Computed values

r2SCAN predicts that CrMnGa (I4mm) has an Im ε_inter at ħω = 0.5 eV of 49, an Im ε_inter at ħω = 0.75 eV of 25, an Im ε_inter at ħω = 1 eV of 32, an Im ε_inter at ħω = 1.25 eV of 34, an Im ε_inter at ħω = 1.5 eV of 29 and an Im ε_inter at ħω = 2 eV of 18.